We ran GGA-PBEsol on Al4PNSb2 [Amm2] (remark: without LO-TO splitting) and found that its highest-frequency Γ mode without LO–TO splitting is 536 1/cm.

When GaInN4ZnZr [Pm, no. 6] is calculated with r²SCAN (remark: without LO-TO splitting), the highest-frequency Γ mode without LO–TO splitting is 708 1/cm.

We ran PET-OMAD-S (machine-learned potential) on LaRu2Ga2C [P4/mmm] (remark: without LO-TO splitting) and found that its highest-frequency Γ mode without LO–TO splitting is 470 1/cm.

When Sn2Si3 [Imm2] is calculated with r²SCAN (remark: without LO-TO splitting), the highest-frequency Γ mode without LO–TO splitting is 435 1/cm.

We ran rVV10 on Se2Ta3 [I4/mmm, no. 139] (remark: without LO-TO splitting) and found that its highest-frequency Γ mode without LO–TO splitting is 216 1/cm.

When FeTa5 [Cmmm, no. 65] is calculated with MACE-MPA-0 (machine-learned potential) (remark: without LO-TO splitting), the highest-frequency Γ mode without LO–TO splitting is 184 1/cm.

When Co2FePt [P4/mmm, no. 123] is calculated with SevenNet-l3i5 (machine-learned potential) (remark: without LO-TO splitting), the highest-frequency Γ mode without LO–TO splitting is 240 1/cm.

We ran r²SCAN on SiTa2 [I4/mcm, no. 140] (uniaxial strain ∥ [100]: +1.2%) (remark: without LO-TO splitting) and found that its highest-frequency Γ mode without LO–TO splitting is 439 1/cm.